DFT results

compound	space group	method	⟨V_Bader⟩(Gd) [Å³]	⟨V_Bader⟩(Ga) [Å³]	⟨V_Bader⟩(Sb) [Å³]	⟨V_Bader⟩(S) [Å³]
orthorhombic Gd₄GaSbS₉	Aea2, no. 41	r²SCAN	16.6	12.1	22.0	26.4